Simulation summary

compound, space group, system, theory, remark, result
quadruple perovskite LaCu3Cr4O12, -, -, r2SCAN+U, -, net magnetic moment 0.00 μB/atom
TiNiSb, F-43m, -, r2SCAN+rVV10, -, shear modulus 68 GPa; Young's modulus 176 GPa
Nb3N2, Immm, temperature: 300, HSE06, "without scattering by electrons; metallic, and in good metals electrons carry most of the heat; the lattice part leaves out scattering by electrons, so may be too high", lattice thermal conductivity in its best direction at 300 K by the Boltzmann equation in HSE06 32.48 W/(m K); mean lattice thermal conductivity with one isotope of each element at 300 K by the Boltzmann equation in HSE06 26.23 W/(m K); lattice thermal conductivity along a at 300 K by the Boltzmann equation in HSE06 27.32 W/(m K); lattice thermal conductivity along b at 300 K by the Boltzmann equation in HSE06 18.34 W/(m K); lattice thermal conductivity along c at 300 K by the Boltzmann equation in HSE06 32.48 W/(m K)
CdMoN2, P63/mmc, -, r2SCAN, -, formation energy -0.17 eV/atom